Computed values

CuO in P42/mmc (-2.4% uniaxial strain along [100], other dimensions held) was studied in DFT-PBEsol, where its density of states within about 0.2 eV of the Fermi energy equals 0.558 states/eV per atom, its mean Fermi velocity ⟨vF⟩ equals 2.977 10⁵ m/s, its energy difference ΔE with respect to the unstrained lattice equals 4.794 meV/atom and its σ (uniaxial, tension positive) equals -5.576 GPa.

YFBr2 in P63/mmc was studied in r²SCAN+D3(BJ), where its average volume per atom equals 23.8 Å³ per atom.

Pb7Se2Te5 in C2/m was studied in DFT-r2SCAN (remark: doubtful: it includes the strain energy of another functional's geometry), where its heat of formation equals -0.53 eV atom⁻¹.

Within r²SCAN+SOC, NbAu in Cmme is found to have a density of states within about 0.2 eV of the Fermi energy of 0.642 states/eV per atom and a mean Fermi velocity ⟨vF⟩ of 5.119 10⁵ m/s.